First-principles data

formula & symmetry & functional & result \\
\hline
MnUTe3 & Cmcm & r2SCAN+rVV10 & ⟨q_Bader⟩(Mn) 0.99 e; ⟨q_Bader⟩(U) 1.70 e; ⟨q_Bader⟩(Te) -0.90 e \\
Zr4IrAl & I422 & r2SCAN & ⟨q_Bader⟩(Zr) 0.83 e; ⟨q_Bader⟩(Ir) -2.84 e; ⟨q_Bader⟩(Al) -0.48 e \\
Sr2Mg3Au4Al & P-4m2, no. 115 & r2SCAN & ⟨q_Bader⟩(Sr) 1.42 e; ⟨q_Bader⟩(Mg) 1.49 e; ⟨q_Bader⟩(Au) -2.15 e; ⟨q_Bader⟩(Al) 1.30 e \\
RhSi4 & P3121, no. 152 & r2SCAN & ⟨q_Bader⟩(Rh) -1.32 e; ⟨q_Bader⟩(Si) 0.33 e \\
YSe2 (yttrium diselenide) & Immm, no. 71 & r2SCAN+rVV10 & ⟨q_Bader⟩(Y) 1.94 e; ⟨q_Bader⟩(Se) -0.97 e \\
ScHf2Ru3 & P-3m1, no. 164 & r2SCAN & ⟨q_Bader⟩(Sc) 1.53 e; ⟨q_Bader⟩(Hf) 1.54 e; ⟨q_Bader⟩(Ru) -1.54 e \\
Cu8Au3 & C2/m & r2SCAN & ⟨q_Bader⟩(Cu) 0.21 e; ⟨q_Bader⟩(Au) -0.56 e \\
LaNi2Zn5 & Immm, no. 71 & r2SCAN & ⟨q_Bader⟩(La) 1.46 e; ⟨q_Bader⟩(Ni) -0.65 e; ⟨q_Bader⟩(Zn) -0.03 e \\
Mg2Au2In & P4/mbm, no. 127 & r2SCAN & ⟨q_Bader⟩(Mg) 1.61 e; ⟨q_Bader⟩(Au) -1.66 e; ⟨q_Bader⟩(In) 0.10 e \\
C15H15AsMoO3Si & P-1, no. 2 & r2SCAN+rVV10 & ⟨q_Bader⟩(Mo) 1.30 e; ⟨q_Bader⟩(H) 0.05 e; ⟨q_Bader⟩(Si) 2.93 e; ⟨q_Bader⟩(C) -0.13 e; ⟨q_Bader⟩(As) 0.74 e; ⟨q_Bader⟩(O) -1.23 e \\
Sc6AgIn3 & P21/m & r2SCAN & ⟨q_Bader⟩(Sc) 1.25 e; ⟨q_Bader⟩(Ag) -2.19 e; ⟨q_Bader⟩(In) -1.77 e \\
YAgTe2 & C2, no. 5 & r2SCAN+rVV10 & ⟨q_Bader⟩(Ag) 0.18 e; ⟨q_Bader⟩(Y) 1.86 e; ⟨q_Bader⟩(Te) -1.02 e \\